Simulation summary

compound	space group	theory	result
Rb7Fe2F11	I4/mmm	r²SCAN+U	theoretical E_gap 2.68 eV
La6Li2As7	R-3	DFT-r2SCAN	theoretical E_gap 0.00 eV
AgP3Se6	R3	optB86b-vdW	E_exfol 20.7 meV/Å^2
Sc3AlN4	Cmmm	DFT-r2SCAN	heat of formation -1.90 eV/atom
Ti2BaN2Se2	Immm	DFT-HSE06	theoretical E_gap 0.78 eV
Ba3Si2O7	C2	DFT-HSE06	heat of formation -3.03 eV/atom
CsFe2As2	I4/mmm	DFT-r2SCAN	crystallographic density Dx 5.39 g/cm³; signed distance to the hull of all other phases (positive above) -85 meV/atom; cohesive energy of the solid 3.56 eV/atom
Co5Lu	P6/mmm	DFT-r2SCAN	heat of formation -0.09 eV/atom
Tl2TeBr6	P4/mnc	r²SCAN+rVV10	crystallographic density Dx 5.79 g/cm³; signed distance to the hull of all other phases (positive above) -37 meV/atom; cohesive energy of the solid 2.47 eV/atom
LaTlSe2	R-3m	r²SCAN+rVV10	net magnetization 0.00 μB per atom
HgRh	Pm-3m	DFT-r2SCAN	heat of formation 0.14 eV/atom
MoTiBr6	F222	r²SCAN+rVV10	maximum local magnetic moment 2.12 μ_B; Js 0.00 T; magnetic energy difference ΔE = E_other − EFM (lowest-energy other order) -14 meV per magnetic atom